DFT results

Calculations on the (010) surface of Y3Ir (space group Pnma) with DFT (r2SCAN) yield a surface energy of 1.0 J/m2. Calculations on MnSc2Se2S2 (3 0 -1) (space group Cm) with DFT (r2SCAN) yield a surface energy of 0.5 J/m2. With DFT (r2SCAN), we obtain for Nb4FeP (2 1 1) (space group P4/mcc) a surface energy of 2.3 J/m2. With DFT (r2SCAN), we obtain for CaNi4In6 (1 1 1) (space group I-42m) (ISPIN = 1) a surface energy of 1.2 J/m2.